Simulation summary

We ran PBEsol on Gd$_2$Zn$_2$Cu (C2/m) and found that its formation energy is -0.29 eV per atom. We ran RPA@r2SCAN on CuTlO$_2$ (P-4m2) and found that its formation energy is -0.55 eV per atom. We ran PBEsol on AlAu$_3$O$_6$ (C2/m) (+1% axial strain along [010] at fixed cross-section) and found that its energy relative to the unstrained cell is 0.857 meV/atom and its uniaxial stress, positive in tension is 2.735 GPa. We ran PET-MAD-S 1.6 (machine-learned potential) on Cs$_2$RbCd$_{12}$As$_9$ (Cmmm) and found that its bulk modulus is 30 GPa.